Calculated properties

crystal, symmetry, case, functional, off-centre shift of titanium relative to the lattice site [Å]
3C-SiC, F-43m, "Ti on Si's site, neutral", DFT (r2SCAN), 0.00
zinc-blende AlP, F-43m, "Ti on Al's site, charge +1", DFT (r2SCAN), 0.01